First-principles data

According to DFT-r2SCAN, an O atom (bonded to 3 Ga; 3.71 Å from the defect) at an O vacancy holding one H (charge -1; as H on metal; the missing O was bonded to 1 In, 2 Ga and 1 Zn; nearest metals Zn at 2.1 Å, In at 2.2 Å, Ga at 2.2 Å, Ga at 2.8 Å and Zn at 3.1 Å) in a-In–Ga–Zn–O with cation ratio In:Ga:Zn = 1:4:1 (remark: not checked against measurements; a learned potential made the glass; it may ionize in a larger cell; metals trap two of the electrons, and in HSE06 such forms are almost never as stable as charge +1; without the cell's charged background, about 0.2 eV higher per unit of positive charge; with the core hole its sign may differ) has an initial-state O 1s binding-energy shift (relative to its element's mean in the defect-free film) of -0.15 eV and an initial-state O 1s binding-energy shift (relative to the same atom without the defect) of -0.49 eV. According to DFT-r2SCAN, an O atom (bonded to 2 Ga and 1 Zn; 3.11 Å from the defect) at interstitial H (charge +1; as a hydroxyl; nearest metals Zn at 2.3 Å, Ga at 2.4 Å, Zn at 2.8 Å, Ga at 3.0 Å and Ga at 3.1 Å) in amorphous oxide of Ga and Zn in the atomic ratio 2:1 (remark: not checked against measurements; a learned potential made the glass; without the cell's charged background, about 0.2 eV higher per unit of positive charge; with the core hole its sign may differ) has an initial-state O 1s binding-energy shift (relative to its element's mean in the defect-free film) of 0.12 eV and an initial-state O 1s binding-energy shift (relative to the same atom without the defect) of 0.01 eV.